CdCu2O3 [Cmmm] was studied in BLYP, where its near-Fermi-level density of states (DOS, window half-width ≈ 0.2 eV) equals 0.309 states/eV per atom.
Within DFT-r2SCAN, TaAu2Pd [Pmmn] (on the lattice of TaPt2Pd) is found to have a near-Fermi-level density of states (DOS, window half-width ≈ 0.2 eV) of 0.525 states/eV per atom.
SiPd2 [I4/mmm] (+2.25% [100]/[001] shear strain) was studied in SCAN+rVV10, where its near-Fermi-level density of states (DOS, window half-width ≈ 0.2 eV) equals 0.326 states/eV per atom, its E(ε) − E(0) equals 1.651 meV/atom and its τ_shear equals 1.667 GPa.
Within SOGGA, Cu4Ag [I4/m] is found to have a near-Fermi-level density of states (DOS, window half-width ≈ 0.2 eV) of 0.303 states/eV per atom.
Nb2GeSTe [P3m1] was studied in TASK, where its near-Fermi-level density of states (DOS, window half-width ≈ 0.2 eV) equals 0.418 states/eV per atom.
Ti2NbCu6 [P6/mmm] (under an applied pressure of 4.5 GPa) was studied in SCAN+rVV10, where its near-Fermi-level density of states (DOS, window half-width ≈ 0.2 eV) equals 0.456 states/eV per atom.
Within DFT-PBEsol, Hf3Ga2 [P4/mbm] (+1% (001) biaxial strain) is found to have a near-Fermi-level density of states (DOS, window half-width ≈ 0.2 eV) of 1.022 states/eV per atom, an E(ε) − E(0) of 1.335 meV/atom and a mean in-plane stress (negative in compression) of 0.876 GPa.
BaCaHg2As2 [P-3m1] was studied in DFT-PBEsol, where its near-Fermi-level density of states (DOS, window half-width ≈ 0.2 eV) equals 0.355 states/eV per atom.
Sr2IrInO6 [C2/m] (+1.5% biaxial strain in the (001) plane, other dimensions held) was studied in DFT-PBEsol, where its near-Fermi-level density of states (DOS, window half-width ≈ 0.2 eV) equals 0.494 states/eV per atom, its spin polarization P close to the Fermi level equals -78.71 %, its largest atomic spin magnetic moment equals 1.084 μB, its E(ε) − E(0) equals 5.421 meV/atom and its mean in-plane stress (negative in compression) equals 4.632 GPa.
Within r²SCAN+rVV10, Ga2CuGeO5 [P3m1] (remark: doubtful: the cells may be in different spin or electronic states, so their differences needn't come from the stated change) is found to have a near-Fermi-level density of states (DOS, window half-width ≈ 0.2 eV) of 0.354 states/eV per atom.
Within vdW-DF3-opt2, D019 V3Sn [P63/mmc] is found to have a near-Fermi-level density of states (DOS, window half-width ≈ 0.2 eV) of 1.345 states/eV per atom.
Within DFT-HSE06, Sb2AsTe [R-3m] (at the lattice parameters of Bi2AsTe) (remark: doubtful) is found to have a near-Fermi-level density of states (DOS, window half-width ≈ 0.2 eV) of 0.582 states/eV per atom and an average v_F of 10.16 10⁵ m/s.
Fe2PtCoNi4 [P4/mmm] was studied in DFT-PBEsol, where its near-Fermi-level density of states (DOS, window half-width ≈ 0.2 eV) equals 0.831 states/eV per atom, its spin polarization P close to the Fermi level equals -58.98 %, its largest atomic spin magnetic moment equals 2.895 μB, its μ_orb of the most magnetic element equals 0.066 μB, its Hill shear modulus equals 106.4 GPa and its modulus of elasticity (Hill average) equals 275.9 GPa.
Within v2-sregTM, EuFe5 [P6/mmm] is found to have a near-Fermi-level density of states (DOS, window half-width ≈ 0.2 eV) of 2.202 states/eV per atom, a spin polarization P close to the Fermi level of 53.50 % and a largest atomic spin magnetic moment of 6.143 μB.
Within DFT-r2SCAN, NpPt2Ge2 [I4/mmm] (remark: not the ground state; doubtful: it relaxed to a cell whose proportions differ from the given one's by over 8%) is found to have a near-Fermi-level density of states (DOS, window half-width ≈ 0.2 eV) of 0.734 states/eV per atom, a spin polarization P close to the Fermi level of 9.79 % and a largest atomic spin magnetic moment of 3.935 μB.
Within DFT-PBEsol, Ti6IrGa2 [P-62m] is found to have a near-Fermi-level density of states (DOS, window half-width ≈ 0.2 eV) of 1.134 states/eV per atom.
PtAlIn [P4/nmm] (uniaxial strain ε = +2.25% along [100]) was studied in rev-vdW-DF2, where its near-Fermi-level density of states (DOS, window half-width ≈ 0.2 eV) equals 0.397 states/eV per atom and its uniaxial tensile stress (negative in compression) equals 2.065 GPa.
Within DFT-r2SCAN, PdCuSb4 [P4/mmm] is found to have a near-Fermi-level density of states (DOS, window half-width ≈ 0.2 eV) of 0.419 states/eV per atom.
Within DFT-r2SCAN, Cd4SnS3Se2 [I4/mmm] (at 1 GPa) is found to have a near-Fermi-level density of states (DOS, window half-width ≈ 0.2 eV) of 0.089 states/eV per atom.
α-Pt2Si was studied in rSCAN, where its near-Fermi-level density of states (DOS, window half-width ≈ 0.2 eV) equals 0.237 states/eV per atom and its average v_F equals 11.11 10⁵ m/s.
Ti4Ni [I4/m] was studied in DFT-PBEsol (remark: doubtful: the average over energy may be far from the value at the Fermi level itself, and can even change the other way), where its near-Fermi-level density of states (DOS, window half-width ≈ 0.2 eV) equals 1.306 states/eV per atom.
Zr2Fe2Cu [C2/c] was studied in BLYP, where its near-Fermi-level density of states (DOS, window half-width ≈ 0.2 eV) equals 1.039 states/eV per atom.
InGa2 [I4/mmm] was studied in AM05 (remark: doubtful: the k-mesh, or the interpolation on it, may be too coarse), where its near-Fermi-level density of states (DOS, window half-width ≈ 0.2 eV) equals 0.378 states/eV per atom and its average v_F equals 11.65 10⁵ m/s.
NbCoNi [Cmcm] was studied in optB88-vdW, where its near-Fermi-level density of states (DOS, window half-width ≈ 0.2 eV) equals 0.791 states/eV per atom.